formula & case & method & remark & effective correlation energy U (charge +1) [eV] \\
\hline
an O vacancy near the interface of SiO2 on the polar faces of GaN & 5.8 Å into the amorphous SiO2 from interface 1, the Ga face, (0001), of GaN against SiO2, at a site bonded to 2 Si & TASK & one site in one model; includes a wider rearrangement of the stack; not converged with the cell's size; the same calculation in HSE06 missed its lab check & -1.41 \\